{"compound": "methylated amorphous SiO2 (a model of SiOCH), with 2.8 Si-CH3 and 1.4 OH per nm²", "system": "bis(cyclopentadienyl)ruthenium adsorbed on a full inhibitor layer of butylphosphonic acid (bound by BuPO3H2 + OH* → PC4H10O3* + H2O; 0.7 per nm²), 1.45 nm² cell, gas at 10 Pa", "method": "transition-state theory on rev-vdW-DF2//r2SCAN+rVV10", "remark": "not checked against measurements; one patch of a glass that a learned potential made; the slab may have a lower form; with estimated vibrations", "common logarithm of the fraction of sites occupied by the intact molecule at equilibrium at 250 °C, disregarding reactions": -6.8}